DFT (PBEsol) gives WCuAl (Imma, #74) a density of states within about 0.2 eV of the Fermi level of 0.316 states/eV per atom.